Computed values

| Formula | System | Method | Remark | Binding energy (positive if bound) relative to interstitial F 5.1 Å into the amorphous HfO2 (Fermi level at the VBM of amorphous In2O3) [eV] | Binding energy (positive if bound) relative to interstitial F 5.1 Å into the amorphous HfO2 (Fermi level at mid-gap of amorphous In2O3) [eV] | Binding energy (positive if bound) relative to interstitial F 5.1 Å into the amorphous HfO2 (Fermi level at the CBM of amorphous In2O3) [eV] |
|---|---|---|---|---|---|---|
| an O vacancy with added F near the interface of amorphous HfO2 on amorphous In2O3 | 2.0 Å into the amorphous HfO2 from interface 1 | r2SCAN | one site in one model; a lower structure may be missing; not checked against measurements | 2.22 | 2.22 | 2.22 |